Simulation summary

1. Hf (P6₃/mmc), B interstitial (Bᵢ), minimum-energy position, CN = 6 (B–Hf), via dissociation of B₂H₆ into dissolved B and free H₂: PBEsol on rescaled r2SCAN geometries (remark: the same calculation in r2SCAN missed its lab check on heats of solution) solution energy (without zero-point energy) -0.35 eV, solution energy (with zero-point energy from r2SCAN) -0.68 eV
2. MoSi2 (I4/mmm), Re on Si's site, rich limits set by the pure elements or spontaneous vacancies, ignoring other compounds: PBEsol on r2SCAN geometries (remark: not checked against measurements; may not be converged with the cell's size) solution energy (Mo-rich, Re from bulk Re) 3.37 eV, solution energy (Si-rich, Re from bulk Re) 4.28 eV
3. WN (Pm3̄m), Ge substitutional on W (GeW): DFT-r2SCAN (remark: not checked against measurements) solution energy (against bulk Ge and bulk W) 4.13 eV
4. Ni3Si (Pm-3m), Fe on Si's site, rich limits set by the pure elements or spontaneous vacancies, ignoring other compounds: RPBE on r2SCAN geometries (remark: not checked against measurements) solution energy (Ni-rich, Fe from bulk Fe) 0.03 eV, solution energy (Si-rich, Fe from bulk Fe) 1.73 eV
5. MoP (P6̄m2), Pt substitutional on Mo (PtMo), element-rich limits at μi = μi(pure element) or where a vacancy formation energy reaches zero, other compounds neglected: DFT-r2SCAN (remark: not checked against measurements) solution energy (Mo-rich, Pt from bulk Pt) 2.14 eV, solution energy (P-rich, Pt from bulk Pt) 0.72 eV
6. TaSi₂ (P6₂22), vanadium interstitial: DFT-r2SCAN (remark: not checked against measurements) solution energy (against bulk V) 3.68 eV
7. Mo₃Si (Pm3̄n), Ti substitutional on Mo (TiMo), element-rich limits at μi = μi(pure element) or where a vacancy formation energy reaches zero, other compounds neglected: PBEsol on r2SCAN geometries (remark: not checked against measurements) solution energy (Mo-rich, Ti from bulk Ti) -0.91 eV, solution energy (Si-rich, Ti from bulk Ti) -1.40 eV
8. non-crystalline ZrSiO₄, one triplet O2 molecule, lowest-energy interstitial site of one cell, centre 2.43 Å from the nearest pristine host atom, shortest nonbonded contact O···O 2.44 Å: rev-vdW-DF2 on r2SCAN+rVV10 geometries (remark: not checked against measurements; a learned potential made the glass; the search can miss sites where the gas takes an electron or reacts) solution energy (from the free gas, negative if bound) 0.31 eV
9. Ta₂N (P3̄1m), Br interstitial (Brᵢ), most stable site, Br next to 6 Ta and 3 N, host Ta/N displaced off the lattice sites, Br taken from HBr with release of H2: PBEsol on rescaled r2SCAN geometries (remark: not checked against measurements; the lowest interstitial has a host atom off its site, which may take a high barrier to reach; in the undisturbed crystal it would dissolve less, bind to vacancies more strongly and perhaps move faster; the small cell strains the interstitial, raising its energy) solution energy (without zero-point energy) 7.83 eV, solution energy (with zero-point energy from r2SCAN) 7.85 eV
10. IrSi (Pnma), Cr substitutional on Si (CrSi): RPBE on r2SCAN geometries (remark: not checked against measurements) solution energy (against bulk Cr and bulk Si) 2.32 eV
11. an extra Zr atom in amorphous Ti35Al15N50, relaxed from the largest voids, mean over sites: PBEsol on r2SCAN geometries (remark: not checked against measurements; a learned potential made the glass; an estimate, as the glass settled further at some sites; the glass settled further at some sites) solution energy (against bulk Zr) -1.72 eV
12. Ni₃Al (Pm3̄m), V_Al–He complex, 12-fold Ni-coordinated He, E_f(V_Al) included, relative to He(g) and removed Al in its elemental phase: RPBE on rescaled r2SCAN geometries (remark: not checked against measurements; run without spin, though r2SCAN would give the crystal moments) solution energy (without zero-point energy) 5.14 eV, solution energy (with zero-point energy from r2SCAN) 5.21 eV
13. ZrSi₂ (Cmcm), B interstitial (Bᵢ), B replaces Si and the displaced Si goes off-lattice (lowest-energy site), 3 Si neighbours, vs. α-rhombohedral B: DFT-r2SCAN (remark: not checked against measurements) solution energy (without zero-point energy) 2.45 eV